Computed values

InV9S12 (space group R-3)
functional: DFT (r2SCAN)
theoretical energy gap: 0.2 eV

double perovskite LiLa2ReO6
functional: r2SCAN shifted to the HSE06 gap
refractive index for 589 nm light polarised at an angle of 46° to the a-axis: 1.75
n (λ = 589 nm, E at 20° to c): 1.87
index of refraction at 589 nm along a principal axis tilted 39° from b: 2.42